Calculated properties

1. Ta2NbSi6 (C222), (001) surface, 6.6 Å film: DFT-PBE (remark: doubtful: it includes the strain energy of another functional's geometry) surface energy σ 2.41 J m-2
2. monoclinic Zn5HgS6 (Pm): DFT-PBEsol directional harmonic mean hole mass ⟨1/mh*⟩⁻¹ 0.362 m0
3. MgBr2, nanosheet: DFT (LDA) EA 2.64 eV
4. monoclinic InGa2As3 (Cm), neutral As vacancy (VAs) (next to 2 Ga and 2 In), 30-site supercell, all Δμ = 0 relative to the elemental phases: DFT (LDA) defect formation energy 2.44 eV